Computed values

## vacuum-separated HfO2 (011) slab containing 8 cation layers and constructed from the monoclinic structure (space group P21/c), with 1 × (3 O replaced by 2 N) on each face per 37 Å² cell
HSE06 on r2SCAN+rVV10 geometries results
remark: not checked against measurements; the k-mesh can miss a band edge
electron affinity E_vac − EC (avg. of both sides): 1.32 eV

## freestanding (100)-oriented antipolar Pbca Hf0.5Zr0.5O2 thin film with a thickness of 6 cation layers, indexed on a 10.0 × 5.2 × 5.1 Å cell, Hf and Zr in alternate planes, with 3 H2O taken up on each face per 27 Å² cell
HSE06 on r2SCAN+rVV10 geometries results
remark: not checked against measurements; some molecules are loosely bound and turn easily; sensitive to the arrangement of H; the k-mesh can miss a band edge
mean electron affinity χ of the two faces, referenced to the bulk conduction band minimum: 1.70 eV

## isolated slab of 6 cation layers cleaved from bulk α-Al2O3 (corundum, R-3c) along the (11-20) plane, indexed on a 4.8 × 4.8 × 13.0 Å cell, with 1 × (3 O replaced by 2 N) on each face per 36 Å² cell
one-shot HSE06 on r2SCAN+rVV10 orbitals and geometries results
remark: not checked against measurements; the k-mesh can miss a band edge
mean electron affinity χ of the two faces, referenced to the bulk conduction band minimum: 0.32 eV